Calculated properties

We ran PBE on Ti6Mn2BC4 (R-3m) and found that its E$_{form}$ is -0.46 eV per atom.

When hexagonal NiIr$_{11}$ (P$\bar{6}$m2) (+2.4% [1$\bar{1}$00] uniaxial strain) is calculated with PBE (remark: doubtful), the energy difference ΔE with respect to the unstrained lattice is 11.83 meV per atom.

When rhombohedral Sn$_2$CGe (R3m) ((10$\bar{1}$0) plane strained biaxially by -0.5%) is calculated with SevenNet-0 (machine-learned potential), the atomic volume is 21.5 Å³/atom.

We ran PW91 on ZnTlGe (P63mc) (on the lattice of LiTlGe) and found that its average DOS within approximately ±0.2 eV of the Fermi level is 0.442 states/eV per atom.

We ran PBEsol on AlBP2 (P3m1) (remark: doubtful: it includes the strain energy of another functional's geometry) and found that its E$_{form}$ is 0.00 eV per atom.

When trigonal Zn$_2$SeTe (P3m1) is calculated with PBE+D3+U, the atomic volume is 25.2 Å³/atom.

We ran rev-vdW-DF2 on trigonal InGa$_2$B$_3$As$_6$ (P3m1) (cell parameters taken from Ga$_2$InB$_3$P$_6$) and found that its mean nearest-neighbour (NN) spacing is 2.285 angstrom and its average distance from the As site to its first coordination shell is 2.518 angstrom.

We ran PET-OMAD-S (machine-learned potential) on orthorhombic RhRu$_5$ (Pmm2) (+1.5% [100] uniaxial strain) and found that its energy difference ΔE with respect to the unstrained lattice is 4.236 meV per atom and its tension-positive uniaxial stress is 6.739 GPa.